DFT results

| Formula | Symmetry | Method | Crystal density [g/cc] | E_hull (compound itself excluded from the hull) [meV per atom] | DOS(EF) [per eV per atom] |
|---|---|---|---|---|---|
| intermetallic Nd3CuGa3 | C2/m | r2SCAN | 7.03 | 15 | 0.57 |